DSH run on ZrSe2O6 in P-3m1, -3% biaxial strain in the (0001) plane finished: calculated smallest direct gap = 6.761 eV
HSE06@PBE run on CdPbS2 in P3m1, at 0.5 GPa finished: calculated smallest direct gap = 2.506 eV
rVV10 run on C3H6N2S in P21/c, at 0.5 GPa finished: calculated smallest direct gap = 3.412 eV
GLLB-SC run on Bi4STe5 in Cm, +2.25% shear strain between [010] and [001] finished: calculated smallest direct gap = 0.973 eV